1. Pd2Sc2O7 [Fd-3m], at 300 K: r2SCAN phonon frequency at which cumulative κ_lat reaches 50% of the total 65 cm⁻¹, phonon frequency at which cumulative κ_lat reaches 90% of the total 159 cm⁻¹
2. Ca4TiN4 [P-1], at 600 K: r2SCAN phonon frequency at which cumulative κ_lat reaches 50% of the total 74 cm⁻¹, phonon frequency at which cumulative κ_lat reaches 90% of the total 256 cm⁻¹
3. nickelaustinite CaNiAsO₅H, for T = 300 K: r2SCAN+U phonon frequency at which cumulative κ_lat reaches 50% of the total 67 cm⁻¹, phonon frequency at which cumulative κ_lat reaches 90% of the total 129 cm⁻¹
4. Al₂₃V₄ [P6₃/mmc, no. 194], for T = 300 K: r2SCAN phonon frequency at which cumulative κ_lat reaches 50% of the total 78 cm⁻¹, phonon frequency at which cumulative κ_lat reaches 90% of the total 191 cm⁻¹
5. In₂SrN₂ [P6₃/mmc, no. 194], for T = 300 K: r2SCAN phonon frequency at which cumulative κ_lat reaches 50% of the total 79 cm⁻¹, phonon frequency at which cumulative κ_lat reaches 90% of the total 156 cm⁻¹
6. monoclinic Cu₂SiS₃ [Cc, no. 9], for T = 300 K: r2SCAN phonon frequency at which cumulative κ_lat reaches 50% of the total 38 cm⁻¹, phonon frequency at which cumulative κ_lat reaches 90% of the total 64 cm⁻¹
7. Fe2Se3 [C2/m], at 300 K: r2SCAN phonon frequency at which cumulative κ_lat reaches 50% of the total 44 cm⁻¹, phonon frequency at which cumulative κ_lat reaches 90% of the total 135 cm⁻¹
8. Sn₂MgO₅ [Cmcm, no. 63], for T = 300 K: r2SCAN phonon frequency at which cumulative κ_lat reaches 50% of the total 56 cm⁻¹, phonon frequency at which cumulative κ_lat reaches 90% of the total 173 cm⁻¹